Crystal  Symmetry  Theory  Density [g/cm³]  Energy relative to competing phases [meV atom⁻¹]  Crystal binding energy relative to isolated atoms [eV atom⁻¹]  Fermi-level density of states [per eV per atom]
Mn3Au11  C2/m  DFT (r2SCAN)  16.25  3  3.59  0.29